Simulation summary

| crystal | symmetry | case | theory | remark | workfunction [eV] | lab value |
|---|---|---|---|---|---|---|
| Si2CGe | P3m1 | (11-20) surface, 7.0 Å film | DFT (PBEsol) | doubtful | 4.9 | - |
| Ag-Cu-Al compound Ag2CuAl | Cm | (010)-oriented surface, 7.4-Å-thick slab | r2SCAN meta-GGA | - | 4.3 | - |
| rock salt zirconium(IV) carbide(001) slab | - | 14.1-Å-thick slab | r2SCAN meta-GGA | - | 4.1 | ZrC (Fm-3m): work function 3.8 eV |
| nickel monotelluride | - | slab cut parallel to the (10-10) plane, roughly 10 Å in thickness, outermost Te sites occupied by Se | DFT (PBEsol) | - | 5.1 | - |
| Hf3Ge2 | P4/mbm | (100) surface, 3.5 Å film | r2SCAN meta-GGA | - | 3.9 | - |
| Ag-Cu-Sn compound Ag2CuSn | P2_1/m | (010)-oriented surface, 9.1-Å-thick slab | optB86b-vdW | - | 4.6 | - |
| zirconium(IV) telluride | P-3m1 | isolated sheet, 1 ML | DFT (PBEsol) | - | 4.9 | - |
| titanium molybdenum nitride (TiMoN) | I4_1md | (110)-oriented surface, 7.4-Å-thick slab | vdW-DF-C09 | - | 3.2 | - |
| anti-CdI2-type ditantalum carbide(10-10) slab | - | 10.7-Å-thick slab | DFT-LDA | - | 3.4 | - |
| Sc5N4P | I4/m | (001) surface, 9.5 Å film | DFT (PBE) | - | 4.0 | - |
| bct elemental tin(100) slab | I4/mmm | 6.0-Å-thick slab | DFT (PBE) | - | 3.9 | Sn (I41/amd): work function 4.4 eV ((100) face) |
| sudburyite (palladium monoantimonide) | P6_3/mmc | (11-20)-oriented surface, 6.1-Å-thick slab | DFT (PBEsol) | - | 4.6 | - |
| MgLa6In | Cm | (010) surface, 5.6 Å film | DFT (PBE) | - | 2.9 | - |
| In | - | (001) film, about 13 Å thick, with Ti for the outermost In | DFT (PBEsol) | doubtful | 2.7 | - |
| arsenic | Cmce | isolated sheet, number of layers: 3 | DFT-LDA | - | 4.5 | As (R-3m): work function 3.75 eV (polycrystal, not well substantiated, photoelectric) |
| nickel gallium antimonide (Ni3Ga2Sb2) | C2/m | (001)-oriented surface, 5.1-Å-thick slab | DFT (PBE) | - | 4.5 | - |